Computed values

Formula, Space group, Method, Remark, Result
K2NaIrO4, I-4, r²SCAN, -, calculated band-gap energy (incl. SOC) 0.22 eV
BaCuIrO₆, C2, r²SCAN, -, calculated band-gap energy (incl. SOC) 0.48 eV
KPbTbCl6, P-31c, HSE, 4f levels left out, calculated band-gap energy (incl. SOC) 4.81 eV; calculated spin-orbit-corrected direct band-gap energy 4.85 eV
Ba₄LaIr₃O₁₂, C2/m, r²SCAN, -, calculated band-gap energy (incl. SOC) 0.20 eV
YbCmV₂O₈, I4̄m2, r²SCAN, -, calculated band-gap energy (incl. SOC) 0.06 eV
Na₃Np₃ZrS₈, R3̄m, r²SCAN, -, calculated band-gap energy (incl. SOC) 0.09 eV
KPbTbBr₆, P3̄1c, HSE, 4f levels left out, calculated band-gap energy (incl. SOC) 4.16 eV; calculated spin-orbit-corrected direct band-gap energy 4.23 eV